Relaxed structures from a DFT study of Bi on Ge's site next to a vacancy of Ge in Ge (Fd-3m); at the measured lattice

They can include metastable forms, forms that only their symmetry keeps from distorting, and reference structures, such as a clean host or a free molecule. Many lattices were held, and may come from another functional. Learned potentials proposed many of the starting structures, and made any amorphous part.

A supercell with the defect (1 Bi and 214 Ge atoms, net moment 1 μB), relaxed in HSE06:
215
Lattice="-16.9712 0.0001 0 -0.0001 16.9732 0 0 0 -16.9735" pbc="T T T"
Ge -16.261 0.706 -16.27
Ge -10.606 0.708 -16.272
Ge -4.943 0.71 -16.268
Ge -13.436 3.539 -16.27
Ge -7.773 3.541 -16.268
Ge -2.115 3.534 -16.27
Ge -10.604 6.372 -16.267
Ge -4.945 6.371 -16.265
Ge -13.442 9.196 -16.258
Ge -7.781 9.201 -16.269
Ge -16.263 12.024 -16.253
Ge -10.609 12.026 -16.27
Ge -2.12 14.845 -16.258
Ge -13.436 14.852 -16.269
Ge -7.775 14.851 -16.269
Ge -16.262 6.388 -16.243
Ge -2.115 9.199 -16.248
Ge -4.925 12.024 -16.241
Ge -12.019 2.126 -14.857
Ge -6.358 2.126 -14.854
Ge -0.7 2.122 -14.855
Ge -3.533 4.949 -14.86
Ge -14.85 4.958 -14.85
Ge -9.188 4.957 -14.854
Ge -12.024 7.786 -14.853
Ge -6.366 7.782 -14.86
Ge -9.193 10.616 -14.854
Ge -12.018 13.44 -14.858
Ge -14.847 16.27 -14.858
Ge -9.189 16.268 -14.856
Ge -3.529 16.264 -14.853
Ge -0.681 7.842 -14.794
Ge -14.877 10.591 -14.821
Ge -3.47 10.633 -14.791
Ge -6.357 13.436 -14.85
Ge -0.725 13.41 -14.822
Ge -13.435 0.707 -13.445
Ge -7.774 0.708 -13.444
Ge -2.115 0.706 -13.437
Ge -16.266 3.542 -13.435
Ge -10.606 3.54 -13.444
Ge -4.944 3.542 -13.436
Ge -13.44 6.373 -13.44
Ge -7.773 6.371 -13.436
Ge -2.119 6.371 -13.447
Ge -10.609 9.201 -13.437
Ge -4.944 9.197 -13.447
Ge -13.437 12.024 -13.448
Ge -7.773 12.021 -13.435
Ge -4.942 14.848 -13.439
Ge -16.263 14.851 -13.448
Ge -10.608 14.851 -13.445
Ge -16.362 9.362 -13.279
Ge -1.951 11.926 -13.277
Ge -14.846 2.123 -12.03
Ge -9.191 2.123 -12.026
Ge -3.529 2.124 -12.027
Ge -12.02 4.958 -12.024
Ge -6.358 4.957 -12.025
Ge -0.705 4.96 -12.023
Ge -14.875 7.808 -12.046
Ge -9.191 7.786 -12.027
Ge -3.548 7.767 -12.039
Ge -12.03 10.61 -12.025
Ge -6.355 10.611 -12.023
Ge -14.867 13.421 -12.033
Ge -9.192 13.441 -12.03
Ge -3.506 13.412 -12.045
Ge -12.026 16.262 -12.03
Ge -6.357 16.267 -12.023
Ge -0.706 16.258 -12.026
Bi -1.733 9.581 -10.995
Ge -16.358 11.932 -10.77
Ge -16.267 0.708 -10.616
Ge -10.61 0.704 -10.615
Ge -4.95 0.714 -10.611
Ge -13.429 3.532 -10.611
Ge -7.776 3.539 -10.615
Ge -2.117 3.54 -10.614
Ge -16.247 6.366 -10.607
Ge -10.601 6.366 -10.612
Ge -4.946 6.369 -10.603
Ge -13.436 9.183 -10.61
Ge -7.775 9.198 -10.613
Ge -10.606 12.02 -10.616
Ge -4.949 12.039 -10.607
Ge -13.442 14.846 -10.608
Ge -7.783 14.858 -10.611
Ge -2.132 14.852 -10.61
Ge -14.899 10.604 -9.256
Ge -0.712 13.39 -9.254
Ge -12.017 2.117 -9.198
Ge -6.363 2.129 -9.198
Ge -0.704 2.125 -9.2
Ge -14.84 4.947 -9.195
Ge -3.531 4.95 -9.199
Ge -9.186 4.953 -9.198
Ge -12.013 7.779 -9.195
Ge -6.364 7.785 -9.199
Ge -0.694 7.765 -9.189
Ge -9.189 10.612 -9.201
Ge -3.549 10.621 -9.189
Ge -12.025 13.433 -9.203
Ge -6.368 13.447 -9.195
Ge -14.854 16.262 -9.203
Ge -9.197 16.27 -9.199
Ge -3.536 16.275 -9.195
Ge -13.437 0.705 -7.785
Ge -7.779 0.711 -7.786
Ge -2.121 0.715 -7.781
Ge -16.263 3.541 -7.785
Ge -10.603 3.537 -7.786
Ge -4.948 3.54 -7.781
Ge -13.429 6.366 -7.782
Ge -7.775 6.368 -7.781
Ge -2.124 6.368 -7.787
Ge -16.257 9.188 -7.784
Ge -10.6 9.194 -7.782
Ge -4.947 9.192 -7.786
Ge -13.46 12.024 -7.806
Ge -7.774 12.023 -7.785
Ge -2.127 12.03 -7.784
Ge -16.263 14.83 -7.804
Ge -10.609 14.851 -7.785
Ge -4.949 14.859 -7.782
Ge -14.853 2.122 -6.372
Ge -9.19 2.125 -6.37
Ge -3.533 2.13 -6.365
Ge -12.014 4.951 -6.368
Ge -6.359 4.957 -6.367
Ge -0.706 4.956 -6.371
Ge -14.84 7.78 -6.364
Ge -9.185 7.783 -6.365
Ge -3.531 7.784 -6.37
Ge -12.032 10.602 -6.38
Ge -6.359 10.61 -6.371
Ge -0.707 10.608 -6.376
Ge -14.858 13.429 -6.374
Ge -9.193 13.435 -6.372
Ge -3.535 13.447 -6.364
Ge -12.025 16.263 -6.371
Ge -6.364 16.274 -6.368
Ge -0.714 16.256 -6.379
Ge -16.261 0.701 -4.957
Ge -10.607 0.708 -4.957
Ge -4.944 0.712 -4.951
Ge -13.434 3.539 -4.955
Ge -7.774 3.541 -4.954
Ge -2.117 3.542 -4.95
Ge -16.266 6.371 -4.956
Ge -10.602 6.371 -4.951
Ge -4.944 6.371 -4.951
Ge -7.773 9.199 -4.95
Ge -2.118 9.197 -4.956
Ge -16.269 12.018 -4.952
Ge -10.613 12.027 -4.957
Ge -4.944 12.021 -4.955
Ge -13.439 14.848 -4.956
Ge -7.776 14.853 -4.955
Ge -13.433 9.197 -4.945
Ge -2.119 14.855 -4.944
Ge -12.022 2.123 -3.542
Ge -6.361 2.127 -3.54
Ge -0.711 2.122 -3.541
Ge -14.85 4.957 -3.541
Ge -9.187 4.954 -3.54
Ge -3.531 4.957 -3.537
Ge -12.015 7.782 -3.533
Ge -6.358 7.785 -3.537
Ge -0.704 7.787 -3.538
Ge -14.851 10.612 -3.536
Ge -9.193 10.604 -3.541
Ge -3.528 10.612 -3.538
Ge -12.028 13.432 -3.539
Ge -6.358 13.437 -3.54
Ge -0.704 13.437 -3.536
Ge -14.855 16.26 -3.539
Ge -9.192 16.265 -3.542
Ge -3.534 16.272 -3.533
Ge -13.436 0.705 -2.129
Ge -7.775 0.71 -2.125
Ge -2.114 0.705 -2.119
Ge -16.259 3.542 -2.121
Ge -10.605 3.54 -2.124
Ge -4.945 3.541 -2.123
Ge -13.438 6.372 -2.121
Ge -7.774 6.371 -2.123
Ge -2.118 6.373 -2.119
Ge -16.266 9.199 -2.117
Ge -10.609 9.201 -2.119
Ge -4.942 9.197 -2.119
Ge -13.441 12.023 -2.116
Ge -7.773 12.028 -2.121
Ge -2.116 12.02 -2.117
Ge -16.264 14.846 -2.116
Ge -4.943 14.85 -2.12
Ge -10.609 14.851 -2.129
Ge -14.85 2.123 -0.714
Ge -9.189 2.125 -0.71
Ge -3.532 2.122 -0.714
Ge -12.021 4.957 -0.709
Ge -6.36 4.955 -0.711
Ge -0.709 4.961 -0.702
Ge -14.852 7.787 -0.702
Ge -9.192 7.783 -0.714
Ge -3.531 7.785 -0.702
Ge -12.027 10.61 -0.702
Ge -6.352 10.607 -0.701
Ge -0.705 10.61 -0.698
Ge -14.852 13.435 -0.701
Ge -9.192 13.437 -0.713
Ge -3.529 13.435 -0.702
Ge -12.022 16.266 -0.714
Ge -6.358 16.266 -0.709
Ge -0.706 16.26 -0.702
